Calculated properties

r2SCAN predicts that NaAlC [F-43m] has a mean atomic volume of 12.8 Å³ per atom.
r²SCAN+U+rVV10 gives FeNbI6 [P1] (remark: the magnetic order is undecided) a site magnetic moment (max.) of 3.59 μB, a magnetization of 0.12 T and a magnetic energy difference ΔE = E_other − EFM (lowest-energy other order) of -6 meV per magnetic atom.